HfGeS$_{4}$ (Cmc2$_{1}$, orthorhombic) | r2SCAN+rVV10 | rms displacement of S along the a axis at 298 K: 0.090 Å | root-mean-square displacement of sulfur atoms along b at 298 K: 0.106 Å | 298 K rms displacement ⟨u_c²⟩^(1/2) of sulfur atoms: 0.100 Å